DFT results

PET-OMat-S (machine-learned potential) predicts that ZnPtRhHf [I-4m2] has an elastic stiffness constant C44 of 83.74 GPa, a Hill-averaged Poisson ratio of 0.337, a v_L (polycrystal) of 4.385 km s⁻¹, a polycrystalline transverse sound velocity of 2.176 km s⁻¹ and a Debye temperature derived from elastic moduli of 289.3 K.

MACE-MPA-0 (machine-learned potential) gives Al6Ni2Co3Rh [I4/mmm] an elastic stiffness constant C44 of 120.4 GPa, a Hill-averaged Poisson ratio of 0.289, a v_L (polycrystal) of 6.861 km s⁻¹, a polycrystalline transverse sound velocity of 3.736 km s⁻¹ and a Debye temperature derived from elastic moduli of 540.3 K.

hybrid DFT (HSE06) predicts that Zn2AgHf [Fm-3m] has an elastic stiffness constant C44 of 60.33 GPa, a Hill-averaged Poisson ratio of 0.334, a v_L (polycrystal) of 3.932 km s⁻¹, a polycrystalline transverse sound velocity of 1.962 km s⁻¹ and a Debye temperature derived from elastic moduli of 256.2 K.

MACE-MPA-0 (machine-learned potential) gives Al4CoMn3 [P4/mmm] an elastic stiffness constant C44 of 127.1 GPa, a Hill-averaged Poisson ratio of 0.254, a v_L (polycrystal) of 6.880 km s⁻¹, a polycrystalline transverse sound velocity of 3.952 km s⁻¹ and a Debye temperature derived from elastic moduli of 557.7 K.

DFT (LDA) gives CdLiBN2 [I-4m2] (same cell size and shape as LiMgBN2) an elastic stiffness constant C44 of -29.18 GPa.

DFT (LDA) gives BiScTe [P4/nmm] an elastic stiffness constant C44 of 21.84 GPa, a Hill-averaged Poisson ratio of 0.306, a v_L (polycrystal) of 3.722 km s⁻¹, a polycrystalline transverse sound velocity of 1.967 km s⁻¹ and a Debye temperature derived from elastic moduli of 220.7 K.

SevenNet-l3i5 (machine-learned potential) predicts that SnSc3O2 [P6_3/mmc] (same cell size and shape as Sc3SnN2) has an elastic stiffness constant C44 of 72.69 GPa, a Hill-averaged Poisson ratio of 0.295, a v_L (polycrystal) of 6.425 km s⁻¹, a polycrystalline transverse sound velocity of 3.464 km s⁻¹ and a Debye temperature derived from elastic moduli of 460.8 K.

MACE-MPA-0 (machine-learned potential) predicts that Ni2PdFeN [P4/mmm] has an elastic stiffness constant C44 of 82.33 GPa, a Hill-averaged Poisson ratio of 0.314, a v_L (polycrystal) of 5.606 km s⁻¹, a polycrystalline transverse sound velocity of 2.918 km s⁻¹ and a Debye temperature derived from elastic moduli of 436.9 K.

MACE-MPA-0 (machine-learned potential) gives PbCaTe2 [P4/mmm] an elastic stiffness constant C44 of 15.89 GPa, a Hill-averaged Poisson ratio of 0.256, a v_L (polycrystal) of 3.284 km s⁻¹, a polycrystalline transverse sound velocity of 1.880 km s⁻¹ and a Debye temperature derived from elastic moduli of 191.2 K.

PET-OMat-S (machine-learned potential) gives Hg2Zn5Se7 [R3m] an elastic stiffness constant C44 of 20.07 GPa, a Hill-averaged Poisson ratio of 0.309, a v_L (polycrystal) of 3.655 km s⁻¹, a polycrystalline transverse sound velocity of 1.923 km s⁻¹ and a Debye temperature derived from elastic moduli of 217.3 K.

SevenNet-0 (machine-learned potential) predicts that Hf7Cd2O16 [R-3] has an elastic stiffness constant C44 of 71.37 GPa, a Hill-averaged Poisson ratio of 0.335, a v_L (polycrystal) of 5.363 km s⁻¹, a polycrystalline transverse sound velocity of 2.674 km s⁻¹ and a Debye temperature derived from elastic moduli of 385.6 K.

DFT (PBEsol) predicts that KHI2 [R-3m] has an elastic stiffness constant C44 of 0.97 GPa.